Simulation summary

crystal, space group, system, functional, remark, result
Ca3La3Pb2, R-3m, 1 + 1 superlattice, DFT (PBEsol), -, average volume per atom 31 Å³/atom
In3AlAs4, Cm, -, GW (G0W0 from PBE), -, calculated band gap Eg 0.8 eV
BiGeSbTe4, -, two-dimensional crystal, rev-vdW-DF2, -, formation energy -0.1 eV per atom
GaInSe2, -, "two-dimensional crystal, bilayer, 0° twist, Se at the hollow site", HSE06 hybrid DFT, doubtful, valence band maximum below the vacuum level 6.1 eV